Ag5Ga in C2/m / r2SCAN meta-GGA / interband ε2 averaged over 800–2500 nm: 31